First-principles data

Formula & Case & Theory & Remark & Initial-state In 1s core-level binding energy shift relative to the In average in the defect-free film [eV] & Initial-state In 1s core-level binding energy shift relative to the same atom in the defect-free structure [eV] \\
\hline
amorphous In-Zn-O with In:Zn = 2:1 & In atom (with a share of the trapped electrons; neighbours O at 2.09, 2.23, 2.28 and 2.32 Å; nearest metal Zn at 3.12 Å; 2.8 Å from the defect) at interstitial H (charge -1; as a hydroxyl; nearest metals In at 2.4 Å, In at 2.6 Å, Zn at 2.7 Å, Zn at 2.7 Å and In at 2.8 Å) & r2SCAN meta-GGA & not checked against measurements; a learned potential made the glass; it may ionize in a larger cell; metals trap two of the electrons, and in HSE06 such forms are almost never as stable as charge +1; without the cell's charged background, about 0.2 eV higher per unit of positive charge; with the core hole its sign may differ & 0.29 & 0.12 \\
amorphous multicomponent oxide with In, Ga and Zn cations in a mole ratio of 5:1:6 & In atom (bonded to 5 O; 2.85 Å from the defect) at an O vacancy holding one H (charge -1; as H on metal; the missing O was bonded to 3 In and 1 Ga; nearest metals In at 2.2 Å, In at 2.6 Å, Ga at 2.7 Å, In at 2.8 Å and In at 3.3 Å) & r2SCAN meta-GGA & not checked against measurements; a learned potential made the glass; it may ionize in a larger cell; metals trap two of the electrons, and in HSE06 such forms are almost never as stable as charge +1; without the cell's charged background, about 0.2 eV higher per unit of positive charge; with the core hole its sign may differ & 0.26 & 0.48 \\
amorphous In-Ga-O with In:Ga = 1:1 & In atom (bonded to 4 O; 3.81 Å from the defect) at an O vacancy holding two H (charge 0; as two H on metals; the missing O was bonded to 2 In and 2 Ga; nearest metals Ga at 2.2 Å, Ga at 2.2 Å, In at 2.3 Å, In at 2.8 Å and In at 3.4 Å) & r2SCAN meta-GGA & not checked against measurements; a learned potential made the glass; with the core hole its sign may differ & 0.61 & 0.16 \\
amorphous In-Zn oxide (In:Zn = 1:2) & In atom (bonded to 5 O; 3.73 Å from the defect) at an O vacancy (charge +2; the missing O was bonded to 2 In and 2 Zn; nearest metals Zn at 2.1 Å, Zn at 2.3 Å, In at 2.4 Å, In at 2.4 Å and Zn at 2.8 Å) & r2SCAN meta-GGA & not checked against measurements; a learned potential made the glass; includes a lasting rearrangement of the glass; without the cell's charged background, about 0.2 eV higher per unit of positive charge; with the core hole its sign may differ & -0.20 & -0.15 \\
amorphous In-Ga-Zn oxide (In:Ga:Zn = 1:3:2) & In atom (bonded to 6 O; 3.08 Å from the defect) at interstitial H (charge -1; as a hydroxyl; nearest metals Ga at 2.4 Å, Zn at 2.5 Å, In at 2.6 Å, Zn at 2.8 Å and Zn at 2.8 Å) & r2SCAN meta-GGA & not checked against measurements; a learned potential made the glass; metals trap two of the electrons, and in HSE06 such forms are almost never as stable as charge +1; without the cell's charged background, about 0.2 eV higher per unit of positive charge; with the core hole its sign may differ & -0.54 & -0.19 \\
amorphous In-Ga-Zn oxide (In:Ga:Zn = 2:1:3) & In atom (bonded to 5 O and 1 H; to 6 O without the defect; 2.04 Å from the defect) at an O vacancy holding one H (charge +1; as H on metal; the missing O was bonded to 4 In; nearest metals In at 2.1 Å, In at 2.2 Å, In at 2.4 Å, In at 2.7 Å and Zn at 3.0 Å) & r2SCAN meta-GGA & not checked against measurements; a learned potential made the glass; without the cell's charged background, about 0.2 eV higher per unit of positive charge; with the core hole its sign may differ & 0.06 & 0.35 \\
amorphous multicomponent oxide with In, Ga and Zn cations in a mole ratio of 2:1:2 & In atom (bonded to 6 O; 3.72 Å from the defect) at an O vacancy (charge 0; the missing O was bonded to 2 In and 1 Ga; nearest metals In at 1.5 Å, In at 2.0 Å, Ga at 2.1 Å, Ga at 3.2 Å and Zn at 3.4 Å) & r2SCAN meta-GGA & not checked against measurements; a learned potential made the glass; with the core hole its sign may differ & -0.04 & 0.12 \\
amorphous In2O3 & In atom (with a share of the trapped electrons; neighbours O at 2.07, 2.07, 2.23 and 2.47 Å; nearest metal In at 2.84 Å; 1.63 Å from the defect) at an O vacancy with one H 2.1 Å away (charge -1; as H on metal; the missing O was bonded to 3 In; the metals nearest to the vacant site are In at 1.6 Å, In at 1.8 Å, In at 2.1 Å, In at 3.6 Å and In at 3.8 Å) & r2SCAN meta-GGA & not checked against measurements; a learned potential made the glass; it may ionize in a larger cell; metals trap two of the electrons, and in HSE06 such forms are almost never as stable as charge +1; without the cell's charged background, about 0.2 eV higher per unit of positive charge; with the core hole its sign may differ & 0.16 & 0.34 \\